First-principles data

Calculations on an F atom (bonded to Hf of the surface) of reacted CF2 (split into CF (on Hf and O) and F (on Hf)) on bare monoclinic-phase HfO$_2$ (-111) substrate (0.76 nm⁻² coverage) with r2SCAN ΔSCF on r2SCAN+rVV10 geometries (remark: its lab check passed, but had no case like this; other products may be lower) yield a F 1s binding energy (referenced to the vacuum level of the adsorbate-free surface, calibrated to one measured line) of 688.94 eV.